DFT results

r²SCAN predicts that an O atom (bonded to 1 In and 2 Ga; 2.85 Å from the defect) at an O vacancy holding one H (charge +1; as H on metal; the missing O was bonded to 1 In, 2 Ga and 1 Zn; nearest metals Ga at 1.9 Å, Ga at 2.2 Å, In at 2.3 Å, Zn at 2.5 Å and Ga at 3.0 Å) in amorphous InGaZnO4 of low density (4.75 g/cm³) (remark: not checked against measurements; a learned potential made the glass; without the cell's charged background, about 0.2 eV higher per unit of positive charge; with the core hole its sign may differ) has an initial-state chemical shift of the O 1s binding energy from its mean in the defect-free film of -0.03 eV and an O 1s binding energy shift in the initial-state approximation, relative to the same atom without the defect of 0.02 eV. transition-state theory on optB88-vdW//r²SCAN+rVV10 gives the reaction O-H* + Hf(NMe2)4 → O-Hf(NMe2)3* + HNMe2 (Hf(NMe2)4 = tetrakis(dimethylamido)hafnium) at a full inhibitor layer of (dimethylamino)trimethylsilane (bound by SiMe3(NMe2) + H* → SiC3H9* + C2H7N; 0.7 per nm²) on methylated amorphous SiO2 (a model of SiOCH), with 2.8 Si-CH3 and 1.4 OH per nm² (1.45 nm² cell, gas at 10 Pa) (remark: not checked against measurements; one patch of a glass that a learned potential made; the slab may have a lower form; with estimated vibrations) an Arrhenius-form activation energy for release of the gaseous product from the surface at 250 °C of 0.53 eV and a base-10 logarithm of the product desorption rate constant in s⁻¹ at 250 °C of 12.6.